Simulation summary

HSE06 on r2SCAN geometries gives an O atom (bonded to 2 In, 1 Ga and 1 Zn; 3.68 Å from the defect) at interstitial H (charge -1; as H on metal; nearest metals Zn at 1.7 Å, Zn at 1.7 Å, Zn at 2.6 Å, Zn at 2.8 Å and Zn at 3.3 Å) in a-InGaZnO4 (remark: such values missed their lab check; a learned potential made the glass; usually not the lowest form at this charge; includes a lasting rearrangement of the glass) a ¹⁷O quadrupolar coupling constant C_Q of -1.82 MHz.